At the HSE12 level, lutetium oxyselenide (P-3m1) shows a theoretical band gap of 3.37 eV. According to LDA, the Sn6S2SeTe3 (010) surface (C2/m) (12.9 Å thin film) has a theoretical band gap of 0.56 eV. According to PBEsol, a germanium dopant on a silicon site (next to 8 Fe and 2 Si) in Fe5Si3 (I4/mcm) (on 1 of 12 sublattice sites) has a density of states within about 0.4 eV of the Fermi level of 0.876 states/eV per atom, a spin polarisation near the Fermi level of -34.95 %, a net spin moment of the cell of 30.44 μB and a largest spin moment on one atom of 1.869 μB. According to r2SCAN, a neutral Se-on-S antisite in Zn4SSe2Te (I-4) (32-atom cell, from the pure elements) has a formation energy of 0.20 eV. At the HSE06 level, CaZnAl (Imm2) (remark: doubtful: it includes the strain energy of another functional's geometry) shows a formation energy of -0.30 eV/atom. According to HSE06, Ag3ScAl2O6 (C2/m) has a median energy of the optical transitions of 6.630 eV. According to r2SCAN, a germanium dopant on an indium site in Nb2Ir2In (P4/mbm) (on 1 of 6 sublattice sites) has a lattice constant a of 7.700 Å, a lattice constant c of 2.931 Å, a mean distance from the doped site to its 14 nearest neighbours of 3.120 Å and a change in volume per atom of -0.472 %. According to HSE06, a gold dopant on a nickel site in ScNi4Ga (F-43m) (on 1 of 16 sublattice sites) has a substitution energy of 0.38 eV. At the PBEsol level, Fe2CoPtB2 (Fmm2) shows a density of states within about 0.4 eV of the Fermi level of 0.838 states/eV per atom, a spin polarisation near the Fermi level of -40.17 % and a largest spin moment on one atom of 2.055 μB. According to HSEsol, a neutral Cu-on-Sn antisite in Pd2CuSn (P4/mmm) (32-atom cell) (remark: doubtful: the average over energy may be far from the value at the Fermi level itself, and can even change the other way) has a density of states within about 0.4 eV of the Fermi level of 0.251 states/eV per atom. According to r2SCAN, a neutral Zn vacancy (next to 6 Al, 4 Ti and 2 Zn) in Ti2Zn3Al3 (Pmmm) (32-atom cell) has a mean outward shift of the defect site's first shell of neighbours of -0.016 Å and a largest shift of a host atom of 0.056 Å. According to LDA, the AuCu2In4 (100) surface (C2/m) (10.7 Å thin film) (remark: doubtful) has a density of states within about 0.2 eV of the Fermi level of 0.416 states/eV per atom. At the HSE06 level, tellurium on a lattice site in diamond-cubic germanium (Fd-3m) (on 1 of 32 sublattice sites) shows a theoretical widest gap near the Fermi level of 0.284 eV and a theoretical gap between filled and empty levels of 0.000 eV. At the PBEsol level, LaBiTe (Pnma) shows a lowest optical phonon at the zone centre (negative if imaginary) of 41.54 cm⁻¹. According to r2SCAN, a neutral native nitrogen interstitial in ordered In0.75Ga0.125Al0.125N (Pm) (32-atom simulation cell) has a net spin moment of the cell of 1.031 μB and a largest spin moment on one atom of 0.345 μB. At the BEEF-vdW level, a (100) film of HfTaSi (~11 Å thick, indexed on the ordered crystal's axes) shows a work function of 4.40 eV.